compound & symmetry & case & theory & result \\
\hline
Sc$_{4}$Ru$_{2}$ZnGa & R$\bar{3}$m & - & PBEsol & K$_{0}$ 122 GPa \\
Zr$_{3}$Co$_{2}$PdAl$_{3}$ & P31m & neutral $\mathrm{Al_{Co}}$ defect, cell size N$_{atoms}$ = 27 & r2SCAN & average outward relaxation of the first-neighbor shell around the defect 0.097 Å; greatest distance moved by any host atom 0.149 Å \\